Computed values

crystal	space group	functional	result
Hf3MnPt12	P4/mmm	r2SCAN	mean Bader charge (Hf) 2.00 e; mean Bader charge (Mn) 1.11 e; mean Bader charge (Pt) -0.59 e
AuPO4	I-4, tetragonal	r2SCAN	mean Bader charge (Au) 1.37 e; mean Bader charge (P) 3.86 e; mean Bader charge (O) -1.31 e
W2MnRbO8	C2/m, monoclinic	r2SCAN+U	mean Bader charge (Rb) 0.90 e; mean Bader charge (Mn) 1.99 e; mean Bader charge (W) 3.01 e; mean Bader charge (O) -1.11 e
Mg17YBa	R3m, rhombohedral	r2SCAN	mean Bader charge (Ba) 1.02 e; mean Bader charge (Y) 1.32 e
SnPdBa	P2_1/c, monoclinic	r2SCAN	mean Bader charge (Ba) 1.25 e; mean Bader charge (Pd) -0.92 e; mean Bader charge (Sn) -0.33 e
Zn2Rh3La	P6/mmm, hexagonal	r2SCAN	mean Bader charge (La) 1.62 e; mean Bader charge (Rh) -0.67 e; mean Bader charge (Zn) 0.19 e
MgS	Pmmn, orthorhombic	r2SCAN	mean Bader charge (Mg) 1.68 e; mean Bader charge (S) -1.68 e
Zn2Ni5	Cccm, orthorhombic	r2SCAN	mean Bader charge (Ni) -0.12 e; mean Bader charge (Zn) 0.31 e
Fe9Hf2Y	R-3m, rhombohedral	r2SCAN	mean Bader charge (Y) 1.63 e; mean Bader charge (Hf) 1.34 e; mean Bader charge (Fe) -0.48 e
RhGe2	C2/m, monoclinic	r2SCAN	mean Bader charge (Rh) -0.60 e; mean Bader charge (Ge) 0.30 e
Pd6TaTe	P4/mmm, tetragonal	r2SCAN	mean Bader charge (Ta) 1.66 e; mean Bader charge (Pd) -0.29 e; mean Bader charge (Te) 0.07 e
Ga3AgLa4	P4/mmm, tetragonal	r2SCAN	mean Bader charge (La) 1.24 e; mean Bader charge (Ag) -1.06 e; mean Bader charge (Ga) -1.30 e
TlNp6O18	P1	r2SCAN+U	mean Bader charge (Tl) 0.86 e; mean Bader charge (Np) 2.88 e; mean Bader charge (O) -1.01 e
RhNi2S4	P-1, triclinic	r2SCAN	mean Bader charge (Ni) 0.66 e; mean Bader charge (Rh) 0.58 e; mean Bader charge (S) -0.48 e
Ac3N2Cl3	Cmcm, orthorhombic	r2SCAN+rVV10	mean Bader charge (Ac) 2.04 e; mean Bader charge (N) -1.83 e; mean Bader charge (Cl) -0.82 e
W2TlKO8	C2/c, monoclinic	r2SCAN	mean Bader charge (K) 0.89 e; mean Bader charge (Tl) 1.80 e; mean Bader charge (W) 3.09 e; mean Bader charge (O) -1.11 e